DFT results

When a B substitutional on Si (BSi) (site 2 of 2) in coesite (SiO2) (C2/c) (substituted fraction x = 1/8) is calculated with GGA-PBEsol, the substitution energy E_sub is 4.2 eV.
When an Al substitutional on Zn (AlZn) in MgZnSn2O6 (R3) (substituted fraction x = 1/4) is calculated with revPBE+D3(BJ) (remark: doubtful: it includes the strain energy of another functional's geometry), the substitution energy E_sub is -2.4 eV.
When a Ba substitutional on Sr (BaSr) in CsCl-type SrCd (substituted fraction x = 1/16) is calculated with PET-MAD-S 1.6 (machine-learned potential), the substitution energy E_sub is 0.0 eV.
We ran SevenNet-0 (machine-learned potential) on a Mn substitutional on vanadium (Mn_V) in VCoNiSi3 (R3m) (substituted fraction x = 1/4) and found that its substitution energy E_sub is 0.5 eV.